Computed values

## Zr3Sc in Pm-3m
vdW-DF-cx results
total density of states (TDOS) at EF: 1.628 states/eV per atom

## TiMo in Cmmm, external pressure of 12 GPa
PBE results
total density of states (TDOS) at EF: 1.094 states/eV per atom
mean Fermi speed: 4.769 10⁵ m/s

## Ti in Im-3m
PBEsol+SOC results
total density of states (TDOS) at EF: 2.066 states/eV per atom
mean Fermi speed: 3.148 10⁵ m/s

## TaV2MoCN3 in P3m1
PBEsol results
total density of states (TDOS) at EF: 0.274 states/eV per atom

## rock salt LuSe
r²SCAN results
total density of states (TDOS) at EF: 0.455 states/eV per atom
mean Fermi speed: 9.131 10⁵ m/s

## Pd3PtGe2Sn2 in Pm
r²SCAN results
total density of states (TDOS) at EF: 0.223 states/eV per atom

## CoNiGeSi in P2_1, -1% (100) biaxial strain
LDA results
total density of states (TDOS) at EF: 0.444 states/eV per atom
strain energy Es: 2.175 meV/atom
average in-plane normal stress (+ tensile, − compressive): -3.114 GPa

## rock-salt SiC in Fm-3m
PBE results
total density of states (TDOS) at EF: 0.163 states/eV per atom
mean Fermi speed: 4.834 10⁵ m/s
Hill shear modulus: 197.2 GPa
E_Hill: 467.1 GPa
energy relative to the R3m phase: 737.7 meV/atom
ν (Hill average): 0.184
observed: SiC (phase not stated): shear modulus 187 GPa (ceramic), Poisson's ratio 0.17 (ceramic grade SiC-1); SiC (α (4H reflection used), P63mc): Young's modulus 399.9 GPa (ceramic, hot isostatically pressed, ground lengthwise, mechanical bending)

## CrReO6 in P4/mmm
r²SCAN results
total density of states (TDOS) at EF: 0.289 states/eV per atom

## In4Sb3I3 in P2/m, -2.25% biaxial strain in the (001) plane
PBEsol results
total density of states (TDOS) at EF: 0.314 states/eV per atom
strain energy Es: 4.852 meV/atom
average in-plane normal stress (+ tensile, − compressive): -1.101 GPa

## ZnSiPBi in R3m
r²SCAN results
remark: doubtful: the k-mesh, or the interpolation on it, may be too coarse
total density of states (TDOS) at EF: 0.631 states/eV per atom
mean Fermi speed: 5.171 10⁵ m/s

## Bi2ScTiO6 in I4/m
PW91 results
remark: doubtful: a missing or small moment may come from starting with too little spin, or none
total density of states (TDOS) at EF: 0.348 states/eV per atom